Q: What does r2SCAN+rVV10 give for InTl2Cl3 [Cmcm, #63]?
A: The splitting of the top two valence bands is 0.00 eV.

Task: estimate the r2SCAN result for Ir3Ta2MgSb3 [Cc, #9].
Answer: splitting of the top two valence bands 0.11 eV

Q: What does r2SCAN+rVV10 give for CsSrVSe4 [P21/m]?
A: The splitting of the top two valence bands is 0.11 eV.

Q: What does r2SCAN+rVV10 give for AuCuRb4P2 [C2/m, #12]?
A: The splitting of the top two valence bands is 0.46 eV.

Q: What does r2SCAN+rVV10 give for Zr(SeO3)2 [P-3m1]?
A: The splitting of the top two valence bands is 0.11 eV.

Task: estimate the r2SCAN result for InLaLi2O4 [I-42m, #121].
Answer: splitting of the top two valence bands 0.00 eV

Task: estimate the r2SCAN result for Ba2H3Br [P-3m1].
Answer: splitting of the top two valence bands 2.26 eV

Task: estimate the r2SCAN+rVV10 result for K2GeTe4 [P21/c, #14].
Answer: splitting of the top two valence bands 0.00 eV

Task: estimate the r2SCAN+rVV10 result for C4H6AuClN2 [P-1, #2].
Answer: splitting of the top two valence bands 0.65 eV

Q: What does r2SCAN give for UAc2Sr3N6 [C2/m, #12]?
A: The splitting of the top two valence bands is 0.14 eV.

Task: estimate the r2SCAN result for Rh2PdLi2O6 [C2/m, #12].
Answer: splitting of the top two valence bands 0.03 eV

Task: estimate the r2SCAN+rVV10 result for C12H7Br3O [P-1, #2].
Answer: splitting of the top two valence bands 0.01 eV

Task: estimate the r2SCAN+rVV10 result for TmEr3K4Te8 [R-3m, #166].
Answer: splitting of the top two valence bands 0.00 eV

Task: estimate the r2SCAN result for TlAl(SO4)2 [P-3m1].
Answer: splitting of the top two valence bands 0.00 eV

Q: What does r2SCAN+rVV10 give for CdLaCsBr6 [P-31c, #163]?
A: The splitting of the top two valence bands is 0.00 eV.

Task: estimate the r2SCAN result for ZnHfS3O12 [R3c, #161].
Answer: splitting of the top two valence bands 0.00 eV